Simulation summary

Calculations on the gas-phase protolysis Ga(CH3O)F2 + CH3OH → Ga(CH3O)2F + HF with PBE0-D3(BJ)//ωB97X-D3(BJ) yield a ΔH of reaction at 298 K of 23.2 kJ mol⁻¹.

With r²SCAN-D4//ωB97X-D3(BJ), we obtain for GeH(NH₂)₃ + NH₃ → Ge(NH₂)₄ + H₂ (gas-phase protonolysis) a ΔH of reaction at 298 K of -21.3 kJ mol⁻¹.